Simulation summary

Within PET-OMat-S (machine-learned potential), monoclinic ordered Ta0.2Nb0.8N in C2/m, no. 12 is found to have a lowest q = 0 optical phonon frequency ν_opt (minus sign if imaginary) of -59.87 1/cm.
hexagonal Ta3SeI7 in P63mc, no. 186 (under 2 GPa pressure) was studied in PET-MAD-S 1.6+D3(BJ) (machine-learned potential), where its lowest q = 0 optical phonon frequency ν_opt (minus sign if imaginary) equals 22.34 1/cm.
Within revPBE+D3(BJ), 1T-SnSe2 is found to have a lowest q = 0 optical phonon frequency ν_opt (minus sign if imaginary) of 134.7 1/cm.
tetragonal ordered Ge0.25Si0.75 in P-4m2, no. 115 was studied in MACE-MPA-0 (machine-learned potential), where its lowest q = 0 optical phonon frequency ν_opt (minus sign if imaginary) equals 135.5 1/cm.
L10 AuAg in P4/mmm (+1% biaxial strain in the (100) plane) was studied in PBE, where its lowest q = 0 optical phonon frequency ν_opt (minus sign if imaginary) equals 83.27 1/cm.
Within PBE, Mg4Te3Se in P-43m is found to have a lowest q = 0 optical phonon frequency ν_opt (minus sign if imaginary) of 57.61 1/cm.
Within PBEsol, an isolated sheet of SbInSe2Te is found to have a lowest q = 0 optical phonon frequency ν_opt (minus sign if imaginary) of 26.96 1/cm.
Within MACE-MPA-0 (machine-learned potential), monoclinic ordered Si0.5Sn0.5 in C2/c, no. 15 (+0.5% equibiaxial strain in (001)) is found to have a lowest q = 0 optical phonon frequency ν_opt (minus sign if imaginary) of 60.98 1/cm.